Computed values

Task: estimate the DFT-PBEsol result for TiBaP₂S₈ in P3̄ (under biaxial strain of +3% in the (0001) plane).
Answer: strain energy 9.519 meV/atom and mean in-plane stress σ∥ (positive = tensile) 2.259 GPa

Q: What does revTPSS give for ordered Sn₀.₅Ge₀.₅ in P3m1 ((112̄0) in-plane biaxial strain of +1.5%, no out-of-plane cell relaxation)?
A: The strain energy is 4.944 meV/atom and the mean in-plane stress σ∥ (positive = tensile) is 1.781 GPa.